First-principles data

Mn on Zn's site in ZnGa3ON3 in P1 (site 1a at 0.49 0.5 0.5, in equilibrium with the phases into which the crystal would decompose) was studied in r²SCAN with HSE06 band edges, where its formation energy with Fermi level at valence band top (charge +1) equals -0.89 eV and its formation energy with Fermi level at valence band top (charge 0) equals 0.51 eV. K5AuAs2 in P6_3/mmc was studied in r²SCAN + spin-orbit coupling (remark: The undoped crystal's own electrons and holes change the coefficient by 10 μV/K or more up to 10¹⁸ per cm³ at 600 K and up to 10¹⁹ at 900 K, and the second set's often at heavier doping and lower temperature too. Those values, of which some even have their sign reversed, hang on the gap, and on giving electrons and holes the same relaxation time. r2SCAN usually makes a gap too narrow. HSE06 gives these bands a gap of 1.00 eV), where its undoped Seebeck coefficient (a, 600 K) equals -493 μV/K, its undoped Seebeck coefficient (a, 900 K) equals -338 μV/K, its undoped Seebeck coefficient (c, 600 K) equals -598 μV/K and its undoped Seebeck coefficient (c, 900 K) equals -420 μV/K. Within hybrid DFT (HSE06), a substitutionally disordered alloy of Ba1.125Sr1.875GeO in Pnma is found to have a calculated band gap with spin-orbit coupling of 0.58 eV and a calculated gap bowing of 0.28 eV. NbCoRhPt in Pmmm was studied in DFT (r2SCAN), where its field gradient Vzz (Pt) equals 4.86 ×10²¹ V/m² and its field gradient's asymmetry (Pt) equals 0.70. Within hybrid DFT (HSE06), the Mn_W defect in a-W25O75 (remark: this method failed its lab check; a learned potential made the glass) is found to have a standard deviation over sites of the transition level above valence band (-3/-4) of 0.47 eV. Within HSE06 + spin-orbit coupling, CuInSeS in I212121 is found to have a undoped Seebeck coefficient (a, 600 K) of -587 μV/K, a undoped Seebeck coefficient (a, 900 K) of -374 μV/K, a undoped Seebeck coefficient (b, 600 K) of -591 μV/K, a undoped Seebeck coefficient (b, 900 K) of -376 μV/K, a undoped Seebeck coefficient (c, 600 K) of -566 μV/K and a undoped Seebeck coefficient (c, 900 K) of -360 μV/K. Tl2CeBiSe4 in P2/m was studied in r²SCAN+rVV10, where its mean Bader basin volume (Tl) equals 31.1 Å³, its mean Bader basin volume (Ce) equals 21.4 Å³, its mean Bader basin volume (Bi) equals 24.2 Å³ and its mean Bader basin volume (Se) equals 33.6 Å³. Within DFT (r2SCAN), the Mössbauer signal from 193Ir nuclei in La3Ir2In3 in C2/m is found to have a quadrupole splitting (Ir) of 7.69 mm/s, a field gradient Vzz (Ir) of 48.7 ×10²¹ V/m² and a field gradient's asymmetry (Ir) of 0.38. Within r²SCAN+rVV10, Ca5SbP2 in I4/mcm is found to have a volume of 26.6 Å³ per atom. Interstitial Ba in BaWO4 in P21/c (in the growth that favours it most) was studied in r²SCAN with HSE06 band edges (remark: further charges may be stable), where its formation energy with Fermi level at valence band top (charge +2) equals -3.44 eV and its formation energy with Fermi level at valence band top (charge +1) equals 0.42 eV. CaZn2Si2O7·H2O in Aea2 (at 300 K) was studied in DFT (r2SCAN), where its lattice thermal conductivity (a) equals 3.1 W/(m K), its lattice thermal conductivity (b) equals 4.4 W/(m K) and its lattice thermal conductivity (c) equals 4.6 W/(m K). HfCr3Pt12 in P4/mmm was studied in r²SCAN + spin-orbit coupling, where its magnetic anisotropy constant equals 1.54 MJ/m³, its magnetic anisotropy energy equals 0.78 meV per magnetic atom, its magnetic anisotropy field equals 8.7 T, its magnetic hardness parameter equals 3.12 and its bound on the energy product equals 40 kJ/m³. Within HSE06 + spin-orbit coupling, p-type carriers in CsSb(PO4)2 in P-3 is found to have a highest power factor over relaxation time (900 K) of 19 ×10¹⁰ W/(m K² s). Within DFT (r2SCAN), Cu2AuAl2 in C2/m is found to have a field gradient Vzz (Au) of -12.3 ×10²¹ V/m² and a field gradient's asymmetry (Au) of 0.82. ZnGa2Se2S2 in P1 was studied in DFT (r2SCAN), where its hole polaron mass equals 0.82 m_e. Within r²SCAN + spin-orbit coupling, SrTiIrO6 in P312 is found to have an orbital moments (spins along [−0.14 0 1], Ir) of -0.028 μB, an orbital moments (spins along [−0.14 0 1], O) of 0.014 μB, an orbital moments (spins along [1 0 0.13], Ir) of -0.018 μB and an orbital moments (spins along [1 0 0.13], O) of 0.011 μB. Within DFT (r2SCAN), Ba8RhAgAu2 in P2/m is found to have a quadrupole coupling size (Au) of 83.6 MHz and a highest NQR line (Au) of 42.4 MHz. Within DFT (r2SCAN), the Mössbauer signal from 197Au nuclei in Ni3Pt2Au in P4/mmm is found to have a quadrupole splitting (Au) of 0.70 mm/s, a field gradient Vzz (Au) of 6.63 ×10²¹ V/m² and a field gradient's asymmetry (Au) of 0.00. Within r²SCAN with HSE06 band edges, interstitial Zn in K2Zn(H2P2O7)2·2H2O in P-1 (remark: further charges may be stable) is found to have a zero phonon line (hole capture at charge +1) of 3.59 eV, a relaxation energy (hole capture at charge +1) of 1.90 eV, an emission peak if radiative (hole capture at charge +1) of 1.69 eV and an emission width at 300 K (hole capture at charge +1) of 0.93 eV. Within r²SCAN + spin-orbit coupling, holes in Sn5Se7 in C2/m (remark: The undoped crystal's own electrons and holes change the coefficient by 10 μV/K or more up to 10²⁰ per cm³ at 300 K, up to 10²¹ at 600 K and up to 10²¹ at 900 K, and the second set's often at heavier doping and lower temperature too. Those values, of which some even have their sign reversed, hang on the overlap, and on giving electrons and holes the same relaxation time. r2SCAN can close a real gap. HSE06 gives these bands no gap) is found to have a Seebeck coefficient at 900 K (doping 1e+18 per cm³) of 3 μV/K and a Seebeck coefficient at 900 K (doping 1e+19 per cm³) of 4 μV/K. Within DFT (r2SCAN), La8RuIr2Pt in P2/m is found to have a quadrupole coupling size (Ir) of 302 MHz, a highest NQR line (Ir) of 168 MHz, a field gradient Vzz (Pt) of 18.5 ×10²¹ V/m² and a field gradient's asymmetry (Pt) of 0.90. Within r²SCAN + spin-orbit coupling, Co2CuSnGe in Pmma is found to have a magnetic anisotropy constant of 0.12 MJ/m³ and a magnetic anisotropy energy of 0.053 meV per magnetic atom. Within r²SCAN + spin-orbit coupling, GdCd4O(BO3)3 in Cm is found to have an orbital moments (spins along b, Gd) of 0.017 μB and an orbital moments (spins along [1 0 0.83], Gd) of 0.016 μB. cubic Laves phase EuIr2 was studied in r²SCAN+U, where its Curie temperature equals 291 K, its mean field temperature equals 315 K and its Curie Weiss temperature equals 315 K. Sr4LaMn5O15 in C2/m was studied in r²SCAN+U shifted to the HSE06 gap, where its refractive index at 589 nm equals 2.29. CrRh4Al3 in Pmmm was studied in r²SCAN + spin-orbit coupling, where its orbital moments (spins along c, Cr) equals 0.006 μB and its orbital moments (spins along b, Cr) equals 0.006 μB. CsMgH3 in R-3m was studied in DFT (r2SCAN), where its hole polaron mass equals 2.5 m_e. Np3O8 in Cmmm was studied in DFT (r2SCAN), where its volume equals 15.0 Å³ per atom. MgCr4O8 in R-3m was studied in hybrid DFT (HSE06), where its calculated band gap equals 0.51 eV. Within DFT (r2SCAN), Ti2AuGa3 in Imm2 is found to have a quadrupole coupling size (Au) of 88.3 MHz and a highest NQR line (Au) of 44.5 MHz. Within DFT (r2SCAN), HfZrAgAu in P4mm is found to have an electrons outside the atoms per formula unit of 0.13. Within DFT (r2SCAN), BaMoN3 in C2/m is found to have a hole polaron mass of 2.6 m_e.